First-principles data

When the Sc–N complex (Sc_Hf–N_O) in HfO2 [Pca2_1] (charge +3, spin 1/2, on the O site with 3 Hf at a mean 2.10 Å, about C1 symmetry, nucleus: Sc with 6 O at 1.96 to 2.27 Å and 1 N at 2.29 Å, part of the defect, 2.29 Å from the atom with the most spin) is calculated with r2SCAN on HSE06 geometries (remark: transition-metal guests' couplings missed their lab check; the electron may be partly the host's own), the isotropic component of the ⁴⁵Sc hyperfine interaction is -17.5 MHz and the ⁴⁵Sc dipolar hyperfine coupling constant T (A∥ = a_iso + 2T) is 3.59 MHz.